Relaxed structures from a DFT study of SiH2I2 adsorbed on Si-terminated IrSi(011) (axes b < a < c) precovered with 4.4 PF3 per nm²

They can include metastable forms and reference structures, such as a clean host or a free molecule. Learned potentials proposed many of the starting structures, and made any amorphous part.

A slab (F21H2I2Ir48P7Si49), relaxed in rev-vdW-DF2 with the first 48 atoms held:
129
Lattice="13.176 0 0 -5.5698 11.9409 0 0 0 27.5" pbc="T T F"
Si 6.923 2.416 6
Si -0.296 2.818 6
Si 2.237 5.401 6
Si 8.194 5.803 6
Si -2.449 8.386 6
Si 3.507 8.788 6
Si 6.04 11.371 6
Si -1.179 11.774 6
Ir 0.398 0.6 6.788
Ir 4.62 2.107 6.788
Ir 8.888 3.585 6.788
Ir -0.066 5.092 6.788
Ir 4.201 6.571 6.788
Ir 8.423 8.078 6.788
Ir -0.485 9.556 6.788
Ir 3.737 11.063 6.788
Ir 6.696 0.194 7.05
Ir 10.963 1.672 7.05
Ir 2.009 3.179 7.05
Ir 6.277 4.657 7.05
Ir -2.677 6.164 7.05
Ir 1.59 7.643 7.05
Ir 5.812 9.15 7.05
Ir -3.096 10.628 7.05
Si 2.703 0.961 7.837
Si 8.66 1.364 7.837
Si 11.193 3.947 7.837
Si 3.973 4.349 7.837
Si 6.506 6.932 7.837
Si -0.713 7.334 7.837
Si 1.82 9.917 7.837
Si 7.777 10.319 7.837
Si 12.434 0.724 8.916
Si 5.215 1.126 8.916
Si 7.747 3.709 8.916
Si 0.528 4.111 8.916
Si 3.061 6.694 8.916
Si 9.018 7.096 8.916
Si -1.625 9.68 8.916
Si 4.331 10.082 8.916
Ir 10.131 0.415 9.704
Ir 1.222 1.894 9.704
Ir 5.444 3.401 9.704
Ir 9.712 4.879 9.704
Ir 0.758 6.386 9.704
Ir 5.025 7.864 9.704
Ir -3.929 9.371 9.704
Ir 0.339 10.849 9.704
Ir 3.3 -0.001 9.894
Ir 7.539 1.502 9.906
Ir -1.381 2.984 9.901
Ir 2.847 4.491 9.907
Ir 7.1 5.964 9.897
Ir -1.838 7.465 9.9
Ir 2.42 8.952 9.9
Ir 6.649 10.451 9.897
Si 3.516 2.273 10.7
Si 9.469 2.679 10.765
Si -1.126 5.225 10.772
Si 4.78 5.662 10.779
Si 7.352 8.209 10.767
Si 0.097 8.633 10.759
Si 2.686 11.189 10.76
Si -4.615 11.647 10.766
Si 6.2 2.479 11.83
Si 8.54 5.146 11.844
Si -3.212 8.408 11.848
Si -0.81 11.031 11.83
Si 5.294 11.412 11.848
Si 0.077 2.12 11.875
Si 1.472 5.433 11.868
Si 3.866 8.102 11.854
Ir 6.875 0.242 12.479
Ir 10.945 1.869 12.502
Ir 2.151 3.237 12.544
Ir 6.274 4.854 12.523
Ir -2.508 6.225 12.5
Ir 1.579 7.82 12.506
Ir 5.987 9.211 12.501
Ir -3.124 10.802 12.461
Ir 4.21 1.286 12.735
Ir 8.298 2.831 13.223
Ir -0.506 4.276 13.197
Ir 3.646 5.822 13.189
Ir 8.003 7.264 13.214
Ir -1.044 8.827 13.182
Ir 3.317 10.246 13.198
Ir 7.451 11.817 13.183
Si 9.116 0.627 13.327
Si 4.435 3.562 13.319
Si 10.306 4.045 13.347
Si 8.232 9.591 13.336
Si 0.974 10.012 13.329
Si 1.921 1.034 13.427
Si -0.269 6.602 13.366
Si 5.654 7.031 13.371
P 7.579 2.63 15.303
P 3.131 5.724 15.331
P 8.228 6.74 15.342
P -1.564 8.999 15.312
P 6.895 11.69 15.316
P -0.468 3.81 15.356
P 3.38 9.759 15.353
F 6.208 3.236 15.809
F 7.368 1.187 15.924
F -3.006 9.359 15.866
F 6.342 10.331 15.908
F 11.415 0.717 15.985
F 0.387 2.658 16.011
F 2.563 4.391 15.962
F 7.288 5.662 16.009
F 9.59 6.225 15.956
F 2.112 6.714 16.014
F 4.261 8.614 15.991
F 11.337 3.472 16.082
F 2.017 9.387 16.077
F -0.768 10.083 16.141
I 3.57 1.21 16.311
F -0.057 4.977 16.333
F 4.325 5.904 16.348
F -1.277 7.785 16.286
F 3.765 10.919 16.348
F 8.5 3.196 16.448
F 7.947 7.888 16.388
F -5.133 11.863 16.387
H -3.241 10.876 18.295
Si 2.914 0.281 18.519
H 4.149 0.228 19.343
I 1.271 1.713 19.625

A slab (F21H2I2Ir48P7Si49), relaxed in rev-vdW-DF2 with the first 48 atoms held:
129
Lattice="13.176 0 0 -5.5698 11.9409 0 0 0 27.5" pbc="T T F"
Si 6.923 2.416 6
Si -0.296 2.818 6
Si 2.237 5.401 6
Si 8.194 5.803 6
Si -2.449 8.386 6
Si 3.507 8.788 6
Si 6.04 11.371 6
Si -1.179 11.774 6
Ir 0.398 0.6 6.788
Ir 4.62 2.107 6.788
Ir 8.888 3.585 6.788
Ir -0.066 5.092 6.788
Ir 4.201 6.571 6.788
Ir 8.423 8.078 6.788
Ir -0.485 9.556 6.788
Ir 3.737 11.063 6.788
Ir 6.696 0.194 7.05
Ir 10.963 1.672 7.05
Ir 2.009 3.179 7.05
Ir 6.277 4.657 7.05
Ir -2.677 6.164 7.05
Ir 1.59 7.643 7.05
Ir 5.812 9.15 7.05
Ir -3.096 10.628 7.05
Si 2.703 0.961 7.837
Si 8.66 1.364 7.837
Si 11.193 3.947 7.837
Si 3.973 4.349 7.837
Si 6.506 6.932 7.837
Si -0.713 7.334 7.837
Si 1.82 9.917 7.837
Si 7.777 10.319 7.837
Si 12.434 0.724 8.916
Si 5.215 1.126 8.916
Si 7.747 3.709 8.916
Si 0.528 4.111 8.916
Si 3.061 6.694 8.916
Si 9.018 7.096 8.916
Si -1.625 9.68 8.916
Si 4.331 10.082 8.916
Ir 10.131 0.415 9.704
Ir 1.222 1.894 9.704
Ir 5.444 3.401 9.704
Ir 9.712 4.879 9.704
Ir 0.758 6.386 9.704
Ir 5.025 7.864 9.704
Ir -3.929 9.371 9.704
Ir 0.339 10.849 9.704
Ir 3.301 0 9.892
Ir 7.539 1.501 9.906
Ir -1.38 2.983 9.9
Ir 2.847 4.491 9.909
Ir 7.101 5.966 9.898
Ir -1.838 7.465 9.897
Ir 2.42 8.952 9.899
Ir 6.648 10.449 9.898
Si 3.513 2.274 10.698
Si 9.47 2.678 10.765
Si -1.124 5.224 10.77
Si 4.779 5.664 10.78
Si 7.351 8.21 10.771
Si 0.097 8.632 10.76
Si 2.685 11.188 10.759
Si -4.618 11.65 10.762
Si 6.206 2.474 11.827
Si 8.544 5.143 11.844
Si -3.207 8.404 11.847
Si -0.807 11.023 11.832
Si 5.292 11.41 11.848
Si 0.079 2.121 11.878
Si 1.472 5.433 11.87
Si 3.868 8.101 11.855
Ir -3.125 10.794 12.442
Ir 6.877 0.238 12.48
Ir 10.945 1.866 12.499
Ir 6.278 4.848 12.517
Ir -2.501 6.226 12.491
Ir 1.577 7.821 12.501
Ir 5.99 9.212 12.512
Ir 2.152 3.238 12.553
Ir 4.211 1.28 12.728
Ir 8.299 2.828 13.23
Ir -0.508 4.273 13.205
Ir 3.649 5.824 13.188
Ir 8.008 7.254 13.223
Ir -1.044 8.825 13.198
Ir 3.313 10.24 13.201
Ir 7.455 11.818 13.178
Si 9.116 0.625 13.336
Si 4.435 3.558 13.305
Si 10.31 4.041 13.348
Si 8.235 9.584 13.334
Si 0.973 10.012 13.348
Si 1.926 1.029 13.424
Si -0.268 6.602 13.369
Si 5.659 7.027 13.365
P 7.536 2.648 15.294
P 3.157 5.707 15.338
P 8.252 6.648 15.329
P -1.607 8.982 15.316
P 3.422 9.724 15.343
P 6.918 11.722 15.316
P -0.462 3.832 15.367
F 6.203 3.346 15.786
F 9.413 5.695 15.827
F -2.913 9.718 15.827
F 11.04 0.084 15.876
F 7.205 1.222 15.889
F 1.739 6.059 15.943
F 11.663 2.834 16.006
F 2.396 8.687 15.956
F 4.728 9.17 16.03
F 0.822 3.31 16.111
F 3.359 4.335 16.099
F 7.067 5.905 16.07
F 7.163 10.374 16.116
F -1.762 7.69 16.213
F 0.104 0.702 16.327
I 3.572 1.029 16.314
F -0.779 5.045 16.324
F 4.039 6.564 16.327
F -0.578 9.737 16.255
F 8.45 7.782 16.404
F 3.118 10.879 16.37
F 8.471 3.139 16.464
H -3.837 10.997 18.154
Si 2.644 0.186 18.459
H -1.766 11.709 19.288
I 1.407 1.938 19.629

A slab (F21H2I2Ir48P7Si49), relaxed in rev-vdW-DF2 with the first 48 atoms held:
129
Lattice="13.176 0 0 -5.5698 11.9409 0 0 0 27.5" pbc="T T F"
Si 6.923 2.416 6
Si -0.296 2.818 6
Si 2.237 5.401 6
Si 8.194 5.803 6
Si -2.449 8.386 6
Si 3.507 8.788 6
Si 6.04 11.371 6
Si -1.179 11.774 6
Ir 0.398 0.6 6.788
Ir 4.62 2.107 6.788
Ir 8.888 3.585 6.788
Ir -0.066 5.092 6.788
Ir 4.201 6.571 6.788
Ir 8.423 8.078 6.788
Ir -0.485 9.556 6.788
Ir 3.737 11.063 6.788
Ir 6.696 0.194 7.05
Ir 10.963 1.672 7.05
Ir 2.009 3.179 7.05
Ir 6.277 4.657 7.05
Ir -2.677 6.164 7.05
Ir 1.59 7.643 7.05
Ir 5.812 9.15 7.05
Ir -3.096 10.628 7.05
Si 2.703 0.961 7.837
Si 8.66 1.364 7.837
Si 11.193 3.947 7.837
Si 3.973 4.349 7.837
Si 6.506 6.932 7.837
Si -0.713 7.334 7.837
Si 1.82 9.917 7.837
Si 7.777 10.319 7.837
Si 12.434 0.724 8.916
Si 5.215 1.126 8.916
Si 7.747 3.709 8.916
Si 0.528 4.111 8.916
Si 3.061 6.694 8.916
Si 9.018 7.096 8.916
Si -1.625 9.68 8.916
Si 4.331 10.082 8.916
Ir 10.131 0.415 9.704
Ir 1.222 1.894 9.704
Ir 5.444 3.401 9.704
Ir 9.712 4.879 9.704
Ir 0.758 6.386 9.704
Ir 5.025 7.864 9.704
Ir -3.929 9.371 9.704
Ir 0.339 10.849 9.704
Ir 3.301 0 9.893
Ir 7.539 1.502 9.906
Ir -1.38 2.983 9.9
Ir 2.847 4.491 9.909
Ir 7.101 5.966 9.898
Ir -1.838 7.465 9.897
Ir 2.42 8.952 9.899
Ir 6.648 10.45 9.898
Si 3.513 2.275 10.698
Si 9.47 2.678 10.765
Si -1.123 5.224 10.77
Si 4.779 5.664 10.78
Si 7.351 8.21 10.771
Si 0.097 8.633 10.761
Si 2.685 11.188 10.76
Si -4.618 11.65 10.763
Si 6.207 2.475 11.827
Si 8.544 5.145 11.844
Si -3.206 8.405 11.847
Si -0.806 11.024 11.832
Si 5.294 11.411 11.848
Si 0.08 2.122 11.878
Si 1.472 5.434 11.87
Si 3.868 8.103 11.856
Ir -3.125 10.795 12.444
Ir 6.878 0.24 12.481
Ir 10.947 1.868 12.5
Ir 6.278 4.849 12.518
Ir -2.501 6.227 12.491
Ir 1.577 7.822 12.502
Ir 5.991 9.213 12.512
Ir 2.151 3.239 12.553
Ir 4.212 1.281 12.728
Ir 8.3 2.829 13.23
Ir -0.507 4.275 13.207
Ir 3.65 5.826 13.187
Ir 8.009 7.256 13.223
Ir -1.044 8.828 13.201
Ir 3.315 10.242 13.201
Ir 7.456 11.819 13.179
Si 9.117 0.626 13.336
Si 4.435 3.559 13.304
Si 10.311 4.042 13.348
Si 8.236 9.585 13.335
Si 0.974 10.014 13.349
Si 1.927 1.031 13.426
Si -0.269 6.604 13.37
Si 5.66 7.028 13.366
P 7.538 2.651 15.296
P 3.159 5.71 15.338
P 8.256 6.65 15.329
P -1.606 8.988 15.319
P 3.425 9.727 15.343
P 6.92 11.727 15.317
P -0.461 3.836 15.369
F 6.206 3.349 15.789
F 9.42 5.701 15.828
F -2.911 9.725 15.83
F 11.041 0.088 15.878
F 7.209 1.224 15.892
F 1.742 6.063 15.944
F 11.662 2.84 16.009
F 2.398 8.69 15.957
F 4.731 9.174 16.03
F 0.822 3.314 16.115
F 3.36 4.338 16.1
F 7.073 5.905 16.072
F 7.167 10.38 16.12
F -1.758 7.698 16.218
F 0.105 0.709 16.325
I 3.578 1.034 16.291
F -0.778 5.051 16.323
F 4.042 6.566 16.326
F -0.576 9.745 16.254
F 8.451 7.786 16.403
F 3.12 10.882 16.371
F 8.475 3.142 16.463
H -3.849 11.049 18.16
Si 2.674 0.208 18.452
H -1.735 11.684 19.253
I 1.521 1.994 19.655

A slab (F21H2I2Ir48P7Si49), relaxed in rev-vdW-DF2 with the first 48 atoms held:
129
Lattice="13.176 0 0 -5.5698 11.9409 0 0 0 27.5" pbc="T T F"
Si 6.923 2.416 6
Si -0.296 2.818 6
Si 2.237 5.401 6
Si 8.194 5.803 6
Si -2.449 8.386 6
Si 3.507 8.788 6
Si 6.04 11.371 6
Si -1.179 11.774 6
Ir 0.398 0.6 6.788
Ir 4.62 2.107 6.788
Ir 8.888 3.585 6.788
Ir -0.066 5.092 6.788
Ir 4.201 6.571 6.788
Ir 8.423 8.078 6.788
Ir -0.485 9.556 6.788
Ir 3.737 11.063 6.788
Ir 6.696 0.194 7.05
Ir 10.963 1.672 7.05
Ir 2.009 3.179 7.05
Ir 6.277 4.657 7.05
Ir -2.677 6.164 7.05
Ir 1.59 7.643 7.05
Ir 5.812 9.15 7.05
Ir -3.096 10.628 7.05
Si 2.703 0.961 7.837
Si 8.66 1.364 7.837
Si 11.193 3.947 7.837
Si 3.973 4.349 7.837
Si 6.506 6.932 7.837
Si -0.713 7.334 7.837
Si 1.82 9.917 7.837
Si 7.777 10.319 7.837
Si 12.434 0.724 8.916
Si 5.215 1.126 8.916
Si 7.747 3.709 8.916
Si 0.528 4.111 8.916
Si 3.061 6.694 8.916
Si 9.018 7.096 8.916
Si -1.625 9.68 8.916
Si 4.331 10.082 8.916
Ir 10.131 0.415 9.704
Ir 1.222 1.894 9.704
Ir 5.444 3.401 9.704
Ir 9.712 4.879 9.704
Ir 0.758 6.386 9.704
Ir 5.025 7.864 9.704
Ir -3.929 9.371 9.704
Ir 0.339 10.849 9.704
Ir 7.533 1.496 9.897
Ir -1.386 2.987 9.894
Ir 2.854 4.49 9.908
Ir 7.11 5.971 9.903
Ir -1.84 7.477 9.91
Ir 2.414 8.951 9.899
Ir 6.653 10.451 9.903
Ir -2.267 11.935 9.903
Si -1.173 5.262 10.71
Si 3.57 2.235 10.757
Si 9.445 2.695 10.766
Si 4.786 5.664 10.769
Si 7.362 8.214 10.782
Si 0.095 8.647 10.783
Si 2.664 11.195 10.764
Si -4.582 11.611 10.759
Si 0.081 2.096 11.827
Si 6.181 2.466 11.848
Si 1.514 5.47 11.83
Si 3.861 8.131 11.845
Si 5.288 11.399 11.844
Si 8.57 5.127 11.872
Si -3.227 8.441 11.879
Si -0.817 11.083 11.861
Ir 6.876 0.26 12.502
Ir 10.944 1.856 12.469
Ir 2.193 3.233 12.478
Ir 6.263 4.866 12.514
Ir 1.596 7.845 12.53
Ir 5.981 9.215 12.518
Ir -3.11 10.818 12.535
Ir -2.531 6.249 12.567
Ir -0.475 4.288 12.752
Ir 4.212 1.296 13.182
Ir 8.336 2.873 13.169
Ir 3.607 5.811 13.233
Ir 7.988 7.281 13.201
Ir -1.035 8.822 13.186
Ir 3.331 10.261 13.209
Ir 7.448 11.839 13.182
Si 9.111 0.646 13.32
Si 1.866 1.071 13.338
Si 4.439 3.617 13.329
Si -0.242 6.558 13.327
Si 10.406 4.035 13.382
Si 5.618 7.033 13.365
Si 8.207 9.615 13.41
Si 0.986 10.019 13.382
P 12.412 0.411 15.237
P 4.318 0.825 15.336
P 7.885 2.774 15.334
P 2.83 5.551 15.291
P -1.486 8.714 15.344
P 3.668 9.761 15.326
P 8.065 6.836 15.363
F -0.325 1.838 15.739
F 10.93 0.452 15.801
F 2.455 4.101 15.81
F 1.517 6.258 15.822
F 5.119 9.553 15.92
F 7.377 1.428 15.99
F 6.871 3.75 16.043
F 8.955 5.71 16.02
F -2.028 7.374 15.982
F 3.002 8.494 15.988
F -0.348 11.638 15.972
F 2.971 0.454 16.087
F 6.715 6.496 16.122
F -2.475 9.702 16.067
F 4.726 2.003 16.301
F 9.111 2.989 16.308
F 8.486 8.027 16.31
F -0.253 8.89 16.316
F 3.157 10.81 16.387
F 7.472 11.51 16.414
F 3.789 5.932 16.48
I -1.269 4.562 17.866
H 1.795 5.29 18.645
I 1.719 2.074 19.044
Si 0.79 4.337 19.179
H 0.462 4.625 20.598

A slab (F21H2I2Ir48P7Si49), relaxed in rev-vdW-DF2 with the first 48 atoms held:
129
Lattice="13.176 0 0 -5.5698 11.9409 0 0 0 27.5" pbc="T T F"
Si 6.923 2.416 6
Si -0.296 2.818 6
Si 2.237 5.401 6
Si 8.194 5.803 6
Si -2.449 8.386 6
Si 3.507 8.788 6
Si 6.04 11.371 6
Si -1.179 11.774 6
Ir 0.398 0.6 6.788
Ir 4.62 2.107 6.788
Ir 8.888 3.585 6.788
Ir -0.066 5.092 6.788
Ir 4.201 6.571 6.788
Ir 8.423 8.078 6.788
Ir -0.485 9.556 6.788
Ir 3.737 11.063 6.788
Ir 6.696 0.194 7.05
Ir 10.963 1.672 7.05
Ir 2.009 3.179 7.05
Ir 6.277 4.657 7.05
Ir -2.677 6.164 7.05
Ir 1.59 7.643 7.05
Ir 5.812 9.15 7.05
Ir -3.096 10.628 7.05
Si 2.703 0.961 7.837
Si 8.66 1.364 7.837
Si 11.193 3.947 7.837
Si 3.973 4.349 7.837
Si 6.506 6.932 7.837
Si -0.713 7.334 7.837
Si 1.82 9.917 7.837
Si 7.777 10.319 7.837
Si 12.434 0.724 8.916
Si 5.215 1.126 8.916
Si 7.747 3.709 8.916
Si 0.528 4.111 8.916
Si 3.061 6.694 8.916
Si 9.018 7.096 8.916
Si -1.625 9.68 8.916
Si 4.331 10.082 8.916
Ir 10.131 0.415 9.704
Ir 1.222 1.894 9.704
Ir 5.444 3.401 9.704
Ir 9.712 4.879 9.704
Ir 0.758 6.386 9.704
Ir 5.025 7.864 9.704
Ir -3.929 9.371 9.704
Ir 0.339 10.849 9.704
Ir 3.3 -0.001 9.894
Ir 7.539 1.502 9.906
Ir -1.381 2.984 9.901
Ir 2.847 4.491 9.907
Ir 7.1 5.964 9.898
Ir -1.838 7.466 9.9
Ir 2.42 8.952 9.9
Ir 6.649 10.451 9.897
Si 3.516 2.273 10.7
Si 9.469 2.679 10.765
Si -1.126 5.225 10.772
Si 4.78 5.662 10.779
Si 7.352 8.209 10.767
Si 0.097 8.633 10.759
Si 2.686 11.189 10.76
Si -4.615 11.647 10.767
Si 6.199 2.479 11.83
Si 8.54 5.146 11.844
Si -3.212 8.408 11.848
Si -0.81 11.031 11.83
Si 5.294 11.412 11.848
Si 0.077 2.12 11.875
Si 1.472 5.434 11.868
Si 3.866 8.102 11.854
Ir 6.875 0.242 12.479
Ir 10.946 1.869 12.502
Ir 2.15 3.238 12.544
Ir 6.274 4.854 12.524
Ir -2.508 6.225 12.5
Ir 1.579 7.82 12.507
Ir 5.987 9.211 12.501
Ir -3.124 10.802 12.461
Ir 4.21 1.286 12.735
Ir 8.298 2.831 13.223
Ir -0.506 4.276 13.197
Ir 3.646 5.822 13.189
Ir 8.004 7.264 13.214
Ir -1.044 8.827 13.182
Ir 3.318 10.246 13.198
Ir 7.451 11.817 13.183
Si 9.116 0.627 13.327
Si 4.435 3.562 13.319
Si 10.306 4.045 13.347
Si 8.232 9.591 13.336
Si 0.974 10.013 13.329
Si 1.921 1.035 13.426
Si -0.27 6.603 13.366
Si 5.654 7.031 13.371
P 7.58 2.631 15.303
P 3.132 5.726 15.331
P 8.23 6.743 15.342
P -1.562 9.001 15.312
P 6.897 11.691 15.316
P -0.467 3.811 15.357
P 3.38 9.761 15.353
F 6.211 3.239 15.81
F 7.366 1.187 15.923
F -3.004 9.358 15.869
F 6.343 10.333 15.91
F 11.418 0.72 15.986
F 0.389 2.66 16.012
F 2.564 4.394 15.964
F 7.296 5.661 16.011
F 9.595 6.235 15.956
F 2.114 6.717 16.014
F 4.262 8.617 15.993
F 11.338 3.474 16.083
F 2.018 9.39 16.078
F -0.767 10.089 16.138
I 3.572 1.214 16.311
F -0.055 4.979 16.332
F 4.327 5.907 16.347
F -1.269 7.79 16.288
F 3.766 10.922 16.347
F 8.503 3.193 16.448
F 7.945 7.891 16.387
F -5.13 11.865 16.386
H -3.244 10.892 18.302
Si 2.914 0.296 18.522
H 4.149 0.243 19.347
I 1.274 1.737 19.622

A slab (F21H2I2Ir48P7Si49), relaxed in rev-vdW-DF2 with the first 48 atoms held:
129
Lattice="13.176 0 0 -5.5698 11.9409 0 0 0 27.5" pbc="T T F"
Si 6.923 2.416 6
Si -0.296 2.818 6
Si 2.237 5.401 6
Si 8.194 5.803 6
Si -2.449 8.386 6
Si 3.507 8.788 6
Si 6.04 11.371 6
Si -1.179 11.774 6
Ir 0.398 0.6 6.788
Ir 4.62 2.107 6.788
Ir 8.888 3.585 6.788
Ir -0.066 5.092 6.788
Ir 4.201 6.571 6.788
Ir 8.423 8.078 6.788
Ir -0.485 9.556 6.788
Ir 3.737 11.063 6.788
Ir 6.696 0.194 7.05
Ir 10.963 1.672 7.05
Ir 2.009 3.179 7.05
Ir 6.277 4.657 7.05
Ir -2.677 6.164 7.05
Ir 1.59 7.643 7.05
Ir 5.812 9.15 7.05
Ir -3.096 10.628 7.05
Si 2.703 0.961 7.837
Si 8.66 1.364 7.837
Si 11.193 3.947 7.837
Si 3.973 4.349 7.837
Si 6.506 6.932 7.837
Si -0.713 7.334 7.837
Si 1.82 9.917 7.837
Si 7.777 10.319 7.837
Si 12.434 0.724 8.916
Si 5.215 1.126 8.916
Si 7.747 3.709 8.916
Si 0.528 4.111 8.916
Si 3.061 6.694 8.916
Si 9.018 7.096 8.916
Si -1.625 9.68 8.916
Si 4.331 10.082 8.916
Ir 10.131 0.415 9.704
Ir 1.222 1.894 9.704
Ir 5.444 3.401 9.704
Ir 9.712 4.879 9.704
Ir 0.758 6.386 9.704
Ir 5.025 7.864 9.704
Ir -3.929 9.371 9.704
Ir 0.339 10.849 9.704
Ir 3.307 0 9.903
Ir 7.533 1.506 9.909
Ir -1.389 2.98 9.899
Ir 2.85 4.481 9.903
Ir 7.106 5.965 9.903
Ir -1.839 7.467 9.898
Ir 2.417 8.957 9.895
Ir 6.657 10.46 9.908
Si 2.631 11.232 10.71
Si 3.559 2.243 10.78
Si 9.469 2.677 10.782
Si -1.14 5.226 10.765
Si 4.79 5.642 10.758
Si 7.374 8.205 10.758
Si 0.073 8.664 10.768
Si -4.587 11.634 10.769
Si 0.057 2.161 11.845
Si 1.482 5.43 11.844
Si 3.883 8.066 11.827
Si -3.192 8.436 11.849
Si 5.317 11.441 11.831
Si 6.148 2.468 11.877
Si 8.558 5.114 11.861
Si -0.802 11.094 11.873
Ir 10.969 1.875 12.531
Ir 2.178 3.245 12.515
Ir 6.265 4.846 12.531
Ir -2.498 6.231 12.507
Ir 1.572 7.827 12.473
Ir 5.997 9.203 12.478
Ir -3.111 10.836 12.514
Ir 6.842 0.276 12.565
Ir 3.328 10.258 12.753
Ir 4.184 1.308 13.195
Ir 8.339 2.851 13.182
Ir -0.472 4.291 13.209
Ir 3.645 5.865 13.176
Ir 8.015 7.267 13.189
Ir -1.036 8.845 13.172
Ir 7.41 11.782 13.234
Si 9.131 0.588 13.327
Si -0.261 6.617 13.323
Si 5.67 7.038 13.33
Si 8.241 9.588 13.33
Si 1.814 1.063 13.364
Si 4.406 3.641 13.403
Si 10.358 4.05 13.384
Si 1.036 10.006 13.39
P 3.06 6.345 15.243
P 7.88 2.743 15.339
P -0.134 3.794 15.327
P 8.105 6.808 15.348
P -1.491 8.742 15.335
P 6.635 11.528 15.294
P 4.26 0.865 15.357
F 10.895 0.301 15.82
F 1.582 6.429 15.812
F 3.551 7.748 15.773
F 6.254 10.08 15.815
F 1.317 3.58 15.917
F 7.338 1.398 15.965
F -0.805 2.533 15.993
F 8.995 5.674 15.993
F -2.01 7.397 15.985
F -2.5 9.722 16.048
F -0.417 11.68 16.012
F 2.911 0.521 16.119
F 6.883 3.73 16.054
F 6.752 6.461 16.102
F 4.678 2.057 16.302
F 9.106 2.922 16.317
F 8.524 7.988 16.307
F -0.268 8.945 16.315
F -0.636 4.85 16.385
F 3.665 5.466 16.406
F 7.596 11.908 16.48
I 2.824 10.423 17.742
H -0.244 10.849 18.703
Si 1.078 11.21 19.276
I 6.714 1.699 19.602
H 1.304 10.563 20.593

A slab (F21Ir48P7Si48), relaxed in rev-vdW-DF2 with the first 48 atoms held:
124
Lattice="13.176 0 0 -5.5698 11.9409 0 0 0 27.5" pbc="T T F"
Si 6.923 2.416 6
Si -0.296 2.818 6
Si 2.237 5.401 6
Si 8.194 5.803 6
Si -2.449 8.386 6
Si 3.507 8.788 6
Si 6.04 11.371 6
Si -1.179 11.774 6
Ir 0.398 0.6 6.788
Ir 4.62 2.107 6.788
Ir 8.888 3.585 6.788
Ir -0.066 5.092 6.788
Ir 4.201 6.571 6.788
Ir 8.423 8.078 6.788
Ir -0.485 9.556 6.788
Ir 3.737 11.063 6.788
Ir 6.696 0.194 7.05
Ir 10.963 1.672 7.05
Ir 2.009 3.179 7.05
Ir 6.277 4.657 7.05
Ir -2.677 6.164 7.05
Ir 1.59 7.643 7.05
Ir 5.812 9.15 7.05
Ir -3.096 10.628 7.05
Si 2.703 0.961 7.837
Si 8.66 1.364 7.837
Si 11.193 3.947 7.837
Si 3.973 4.349 7.837
Si 6.506 6.932 7.837
Si -0.713 7.334 7.837
Si 1.82 9.917 7.837
Si 7.777 10.319 7.837
Si 12.434 0.724 8.916
Si 5.215 1.126 8.916
Si 7.747 3.709 8.916
Si 0.528 4.111 8.916
Si 3.061 6.694 8.916
Si 9.018 7.096 8.916
Si -1.625 9.68 8.916
Si 4.331 10.082 8.916
Ir 10.131 0.415 9.704
Ir 1.222 1.894 9.704
Ir 5.444 3.401 9.704
Ir 9.712 4.879 9.704
Ir 0.758 6.386 9.704
Ir 5.025 7.864 9.704
Ir -3.929 9.371 9.704
Ir 0.339 10.849 9.704
Ir 7.533 1.496 9.897
Ir -1.386 2.987 9.895
Ir 2.854 4.49 9.908
Ir 7.109 5.971 9.903
Ir -1.84 7.478 9.91
Ir 2.414 8.951 9.899
Ir 6.653 10.45 9.904
Ir -2.267 11.935 9.904
Si -1.173 5.263 10.706
Si 3.571 2.234 10.758
Si 9.445 2.694 10.765
Si 4.786 5.664 10.771
Si 7.362 8.215 10.782
Si 0.094 8.648 10.783
Si 2.664 11.196 10.763
Si -4.582 11.61 10.762
Si 0.082 2.094 11.827
Si 6.181 2.466 11.849
Si 1.517 5.47 11.829
Si 3.863 8.129 11.846
Si 5.29 11.398 11.843
Si 8.568 5.128 11.87
Si -3.227 8.445 11.881
Si -0.819 11.083 11.862
Ir 6.875 0.26 12.502
Ir 10.944 1.854 12.468
Ir 2.194 3.233 12.476
Ir 6.263 4.867 12.515
Ir 1.596 7.845 12.526
Ir 5.982 9.217 12.521
Ir -3.11 10.82 12.541
Ir -2.531 6.25 12.563
Ir -0.476 4.287 12.746
Ir 4.212 1.296 13.186
Ir 8.337 2.874 13.168
Ir 3.607 5.811 13.235
Ir 7.989 7.282 13.195
Ir -1.035 8.82 13.191
Ir 3.33 10.259 13.205
Ir 7.448 11.844 13.191
Si 9.11 0.645 13.317
Si 1.867 1.074 13.342
Si 4.439 3.617 13.328
Si -0.242 6.557 13.319
Si 10.406 4.035 13.373
Si 5.619 7.034 13.37
Si 8.205 9.617 13.413
Si 0.985 10.019 13.378
P 12.396 0.429 15.237
P 4.322 0.835 15.343
P 7.903 2.778 15.337
P 2.834 5.543 15.297
P 3.656 9.754 15.323
P 8.088 6.836 15.356
P -1.453 8.704 15.357
F -0.383 1.871 15.739
F 10.911 0.435 15.795
F 2.491 4.086 15.816
F 1.507 6.223 15.824
F 5.104 9.539 15.922
F 7.398 1.433 15.998
F 8.984 5.711 16.002
F -1.951 7.354 16.017
F 2.981 8.488 15.977
F -0.347 11.645 15.977
F 2.978 0.48 16.108
F 6.896 3.756 16.052
F 6.745 6.501 16.13
F -2.447 9.679 16.091
F 4.746 2.016 16.298
F 9.138 2.992 16.299
F 8.525 8.028 16.295
F -0.205 8.911 16.304
F 3.144 10.802 16.384
F 7.472 11.554 16.424
F 3.787 5.946 16.481
